| formula | symmetry | system | functional | result |
|---|---|---|---|---|
| wurtzite BeTe | P63mc | -1.2% biaxial strain in the (0001) plane | r²SCAN | volume 22.2 Å³/atom |
| tetragonal ordered Sr0.75Ca0.25H2 | I4/mmm | - | HSE12s | compression modulus 39 GPa |
| monoclinic Cs3Bi3Se5S | Cm | - | PBEsol | transverse acoustic velocity vT in polycrystalline form 1.708 km s⁻¹; Debye temperature from elastic constants 177.6 K |
| trigonal SrCa2As2 | P-3m1 | - | r2SCAN+SOC | volume 30.6 Å³/atom |
| Mg2STe | P3m1 | -2% uniaxial strain along [0001] | PET-OMat-S (machine-learned potential) | energy relative to the unstrained structure 1.725 meV atom⁻¹; uniaxial normal stress (compression negative) -0.958 GPa |
| monoclinic MgCd2PbSSe3 | Pm | - | HSE06 | average Pb-site bond length (4 nearest neighbors) 2.856 Å |
| Ag2AuTlTiSe4 | P-42m | - | mBEEF | me* 0.99 m₀ |
| CdBe3S3Se | Pmm2 | - | SevenNet-l3i5+D3(BJ) (machine-learned potential) | compression modulus 81 GPa |